Simulation summary

| Crystal | Symmetry | Case | Theory | Remark | Result | measured |
|---|---|---|---|---|---|---|
| PbCsBr3 | I4/mcm, no. 140 | (100) face, thickness t = 4.1 Å | PBE+D3 | - | electron affinity 3.83 eV | - |
| NbTaV2O8 | Pm, no. 6 | - | DFT (LDA) | doubtful | mean separation ⟨d⟩ between tantalum and its 6 closest neighbors 1.968 Å | - |
| corundum-type In2O3 | R-3c, no. 167 | (0001) face, thickness t = 9.7 Å | hybrid DFT (HSE06) | - | ionization potential 7.54 eV | In2O3 (Ia-3): ionisation energy = 8.15 eV |
| Ta3B4 | Immm, no. 71 | F_B (9-fold site), substituted fraction x = 1/20 | DFT (PBEsol) | - | near-Fermi-level density of states (DOS, window half-width ≈ 0.4 eV) 0.266 states/eV per atom | - |
| fcc Ag | - | (111) face, thickness t = 12.0 Å | SCC-DFTB (tight binding) | - | surface energy 1.07 J/m2 | Ag (Fm-3m): mean surface energy = 1.14 J/m² (crystal-vapor) |
| InAl3Sb2As2 | Pmm2, no. 25 | Vac_In[0], relative to the pure elements, supercell of 32 atoms | PET-OMat-S (machine-learned potential) | - | formation energy 2.19 eV | - |
| MoWC | P3m1, no. 156 | (11-20) face, thickness t = 4.6 Å | DFT (PBEsol) | - | WF 4.18 eV | - |
| AlInPAs | P3m1, no. 156 | (11-20) face, thickness t = 6.1 Å | HSE06@PBE | - | ionization potential 5.74 eV | - |
| AlAs | - | (110) film, about 14 Å thick, with N for the outermost As | PBEsol+D3(BJ) | - | WF 4.73 eV | - |
| Mo3Al | Immm | (010) surface, 6.6 Å film | r2SCAN+rVV10 | - | WF 4.93 eV | - |
| KSbSe2 | P2/c, no. 13 | (001) face, thickness t = 18.8 Å | DFT (PBE) | - | ionization potential 4.90 eV | - |
| Al2Cl5F | I4/mmm, no. 139 | - | DFT (r2SCAN) | - | mean atomic volume 22.3 Å³/atom | - |
| beta-NaFeO2-type MgSiN2 | - | (010) face, thickness t = 16.2 Å | DFT (LDA) | doubtful: it includes the strain energy of another functional's geometry | surface energy 2.24 J/m2 | - |
| RbCsCl2 | P4/mmm, no. 123 | Te_Cl, substituted fraction x = 1/16 | DFT (PBEsol) | - | net magnetic moment of the simulation cell (spin only) 0.995 μ_B | - |
| NiTiGe2 | Pmn2_1, no. 31 | (010) face, thickness t = 11.5 Å | DFT (PBEsol) | - | WF 4.06 eV | - |
| SnIn3 | I4/mmm, no. 139 | - | DFT (PBE) | doubtful: the cell and its end members may not have kept one structure | mixing enthalpy (reference states: In and Sn, both in space group I4/mmm) 3.476 meV/atom | - |